Calculated properties

HSE06 (VASP, on a learned potential's structure, mesh: 2, spin orbit: False) gives Ge moving along the O-Si⁴⁺-O linkage at the boundary of SiO2 with (110)-oriented silicon (structure D, around site 28, 158° and 135° Si-O-Si bridges) an E_m of 0.17 eV.
PET-MAD (a learned potential) predicts that B hopping along Si²⁺-O-Si⁴⁺ at a Si(001)/SiO2 interface, model B (across 22: Si-O-Si 151°) with charge +1 has an E_m of 1.22 eV.
r2SCAN (VASP, relaxed, force limit: 0.06, test path: True) gives Si hopping along Si⁰-Si³⁺-O at a Si(110)/SiO2 interface, model G (entry 7: Si-Si 2.42 Å, Si-O-Si 128°) at -3.0% strain an E_m of 1.55 eV.
r2SCAN (VASP, relaxed, repeats: 2x1x1, spin orbit: False) gives the As hop along Si2+–O–Si4+ (Si(001)/SiO2 interface, model A, crossing 21, θ(Si–O–Si) = 148°) an E_m of 0.96 eV.
HSE06 (CP2K, on relaxed structures, arrangements: 3, mesh: 1, relaxer: hse06, test path: True) gives F migration in charge state -1 along the Si⁰–Si²⁺–O path at the Si(001)/SiO2 interface (model A, entry 22, Si–Si bond length 2.38 Å, Si–O–Si bond angle 139°) an E_m of 0.25 eV.
HSE06 (VASP, on a learned potential's structure) gives the Si⁰→Si¹⁺→O diffusion step of nitrogen at the (111)-oriented Si/SiO2 boundary (interface model B, entry no. 33, Si–Si = 2.39 Å, Si–O–Si = 136°) an E_m of 4.46 eV.
HSE06 (VASP, on relaxed structures, arrangements: 3, fock grid: Normal, mesh: 3) predicts that the Sb hop via Si2+–O–Si4+ (Si(111)/SiO2 interface, model A, crossing 5, θ(Si–O–Si) = 130°, ε = -1.2%) has an E_m of 0.46 eV.
HSE06 (VASP, on relaxed structures, arrangements: 3, test path: True) gives S migration along the Si⁰–Si²⁺–O path at the Si(001)/SiO2 interface (model B, entry 45, Si–Si bond length 2.33 Å, Si–O–Si bond angle 149°) an E_m of 2.70 eV.
r2SCAN (VASP, relaxed, mesh: 1, repeats: 2x1x1) predicts that interfacial H hopping in Si(001)/SiO2 (model A, charge state +1, path Si⁰-Si¹⁺-O, entry 16: r(Si-Si) = 2.34 Å, θ(Si-O-Si) = 139°) has an E_m of 1.41 eV.
HSE06 (VASP, on relaxed structures, arrangements: 3, hybrid on mesh: True) gives Si hopping along NH(for O)-Si⁴⁺-O at a Si(001)/SiO2 interface, model A (around 28: Si-O-Si 148° and 148°) an E_m of 0.73 eV.
HSE06 hybrid DFT predicts that Ge hopping along O-C(for Si⁴⁺)-O at a Si(001)/SiO2 interface, model A (around 10: Si-O-Si 134° and 118°) at +4.0% strain has an E_m of 0.47 eV.
HSE06 (VASP, on relaxed structures, arrangements: 3, mesh: 4) predicts that C diffusion via the Si²⁺-O-Si⁴⁺ pathway (across 26, ∠Si-O-Si = 159°) at the rough SiO2/Si(001) interface has an E_m of 0.31 eV.
HSE06 (CP2K, on a learned potential's structure, mesh: 2, spin orbit: False) gives the silicon atom jump along the Si⁰–Ge–O pathway, where germanium replaces Si³⁺, in model A of the Si(001)–SiO2 interface (entry 1, with Si–Si length 2.39 Å and Si–O–Si bond angle 118°) an E_m of 0.88 eV.
r2SCAN (CP2K, on a learned potential's structure, mesh: 2, spin orbit: False) predicts that As diffusion along Si²⁺-NH-Si⁴⁺ (NH replacing O) at a rough Si(001)/SiO2 interface (across 6, Si-O-Si angle 132°) has an E_m of 1.80 eV.
PET-MAD (a learned potential) gives O hopping along Si⁰-Si¹⁺-O at a Si(111)/SiO2 interface, model E (entry 21: Si-Si 2.38 Å, Si-O-Si 127°) at -1.5% strain an E_m of 5.27 eV.
HSE06 (CP2K, on relaxed structures, auxiliary basis: admm-tzp, cutoff ry: 1600, spin orbit: False) predicts that the Ga jump along Si(0)–Si(III)–O in Si(110)/SiO2 interface model A (entry 34, d(Si–Si) = 2.42 Å, ∠Si–O–Si = 143°) has an E_m of 1.69 eV.
HSE06 (VASP, on relaxed structures, arrangements: 3, spin orbit: False, test path: True) predicts that the S diffusion path Ge(on Si0)-Si2+-O (SiO2/Si(111) interface, model C, entry #45, Si-Si = 2.42 Å, Si-O-Si = 139 deg) has an E_m of 3.68 eV.
HSE06 (VASP, on relaxed structures, force limit: 0.015, spin orbit: False) gives the O–Si(IV)–O hopping pathway for selenium at the interface between Si(001) and SiO2 (structure B, around site no. 21, Si–O–Si bridges of 150° and 141°) an E_m of 0.42 eV.
HSE06 hybrid DFT gives As hopping along O-Ge(for Si⁴⁺)-O at a Si(001)/SiO2 interface, model A (around 28: Si-O-Si 148° and 148°) an E_m of 0.9 eV.
HSE06 (VASP, on relaxed structures, hybrid on mesh: True) gives O-to-O hopping of sodium across Si⁴⁺ in glassy SiO2 (model A, around site 90, ∠SiOSi = 141° and 158°) an E_m of 0.95 eV.
HSE06 (CP2K, on relaxed structures, arrangements: 3, test path: True) predicts that Li migration in the +1 charge state along O-Si⁴⁺-O at the Si(001)/SiO2 interface (model B, around site 30, Si-O-Si angles 153° and 157°) has an E_m of 0.26 eV.
HSE06 (CP2K, on relaxed structures, mesh: 1) gives P diffusion along Si²⁺-NH-Si⁴⁺ (NH replacing O) at a rough Si(001)/SiO2 interface (across 6, Si-O-Si angle 132°) an E_m of 1.63 eV.
r2SCAN (VASP, relaxed, arrangements: 3, test path: True) gives the H diffusion hop along the P_O–Si⁴⁺–O path in a-SiO2 (model E, around site 31, ∠Si–O–Si = 120° and 120°) an E_m of 2.38 eV.
r2SCAN (VASP, relaxed, force limit: 0.015, mesh: 1) gives O hopping along O-V(for Si⁴⁺)-CH2(for O) in amorphous SiO2 with an oxygen vacancy (around 63: Si-O-Si 127° and 147°) an E_m of 0.0900 eV.
HSE06 (VASP, on a learned potential's structure) predicts that Se hopping along Si⁴⁺-N(for O)-Si⁴⁺ in amorphous SiO2, model B (across 1: Si-O-Si 114°) at -2.1% strain has an E_m of 0.55 eV.
r2SCAN (CP2K, on a learned potential's structure) gives the (CH2)_O→Si⁴⁺→O hop of Si at the Si(001)–SiO2 interface (model A, around no. 7, θ(Si–O–Si) = 131°, 134°) an E_m of 0.99 eV.
HSE06 (VASP, on a learned potential's structure, spin orbit: False) predicts that the O–Ge_Si–O hop of P at Si(001)/SiO2 (model A, site 28, Ge at the Si⁴⁺ position, θ(Si–O–Si) = 148°, 148°) has an E_m of 1.62 eV.